Simulation summary

orthorhombic Nb4 Pd1 in Fmmm by PET-OMAD-S (machine-learned potential) -> formation energy -0.12 eV per atom
tetragonal Au2 Cd1 I4 in I-42m by PBEsol -> formation energy -0.35 eV per atom
orthorhombic Cd1 Mg1 Se5 Zn3 in Imm2 by r²SCAN+rVV10 -> formation energy -0.92 eV per atom
Ti5MoN6 in P-3m1 by HSE06 -> formation energy -1.54 eV per atom
orthorhombic Nb1 Ru2 Ta1 in Imma by SCAN (remark: doubtful: it includes the strain energy of another functional's geometry) -> formation energy -0.31 eV per atom
trigonal Br1 Cl1 H2 O2 Pb2 in P3m1 by r²SCAN+rVV10 (remark: doubtful: it includes the strain energy of another functional's geometry) -> formation energy -1.28 eV per atom
trigonal Hf2 S1 in P-3m1 by r²SCAN+SOC -> formation energy -1.15 eV per atom
monoclinic Al2 Co1 Ni3 in P2/m by HSE06 (remark: doubtful) -> formation energy -0.53 eV per atom
monoclinic Mn1 O7 P2 Zn1 in C2 by PBEsol -> formation energy -2.01 eV per atom
ZrCuZn2 in F-43m by HSE06 (remark: doubtful: it includes the strain energy of another functional's geometry) -> formation energy -0.22 eV per atom
monoclinic Si4 Ti2 W1 Zr1 in Pm by r2SCAN -> formation energy -0.61 eV per atom
ZnN2F2 in C2/m by PBEsol+D3 (remark: doubtful: the cell isn't fully relaxed) -> formation energy -1.45 eV per atom
trigonal Hf2 N3 Sc1 in P-3m1 by AM05 -> formation energy -1.94 eV per atom
hexagonal Au1 Si1 Sr1 in P63/mmc by HSE06 -> formation energy -0.61 eV per atom
TaNbCu3Ru3 in P4mm by PET-OMAD-S (machine-learned potential) -> formation energy -0.04 eV per atom
tetragonal Cd1 Si1 Sr1 in I-4m2 by r²SCAN+D3(BJ) -> formation energy -0.39 eV per atom
tetragonal Ag2 I4 Te1 in I4/m by HSE06 -> formation energy -0.33 eV per atom
rhombohedral Ga2 Se1 Te1 in R3m by SevenNet-l3i5+D3(BJ) (machine-learned potential) -> formation energy -0.41 eV per atom
orthorhombic Al4 Ru1 Ti1 in Amm2 by LDA -> formation energy -0.46 eV per atom
monoclinic Cd3 S2 Te1 in C2 by TM (remark: doubtful: it includes the strain energy of another functional's geometry) -> formation energy -0.46 eV per atom
monoclinic C1 N2 Ta2 W1 in Cm by PET-MAD-S 1.6 (machine-learned potential) -> formation energy -0.85 eV per atom
hexagonal Co2 Ir1 in P-6m2 by PBEsol (remark: not the ground state) -> formation energy 0.07 eV per atom
RbK4AuAs2 in R-3m by r2SCAN -> formation energy -0.56 eV per atom
CsCuCdSe2 in Cmme by PBEsol -> formation energy -0.65 eV per atom